Crystal	Symmetry	Case	Method	Remark	Surface formation energy [J/m^2]
NiTaO$_{4}$ (110) surface	I4$_{1}$md	9.3 Å thin film	PET-OMat-S (machine-learned potential)	-	0.78
AuIn$_{3}$ (100) surface	Pmmn	10.4 Å thin film	TM	doubtful: it includes the strain energy of another functional's geometry	0.78
LaIrCoO$_{6}$ (11$\bar{2}$0) surface	P312	7.6 Å thin film	r2SCAN	doubtful: the run may have ended in a false, metastable or unconverged electronic or spin state	1.34
AcZnAsO (100) surface	P4/nmm	8.3 Å thin film	PBEsol	-	0.87
Nb2CSi	P63/mmc	(11-20) surface, 6.4 Å film	HSE06	doubtful: it includes the strain energy of another functional's geometry	2.63
EuGa4	I4/mmm	(100) surface, 8.6 Å film	HSE06	doubtful: it includes the strain energy of another functional's geometry	0.70
CsClF (110) surface	I4/mmm	12.0 Å thin film	LDA	doubtful: it includes the strain energy of another functional's geometry	0.16
Hf$_{3}$Mo$_{2}$Pd (010) surface	Cmmm	20.6 Å thin film	LDA	doubtful: it includes the strain energy of another functional's geometry	2.93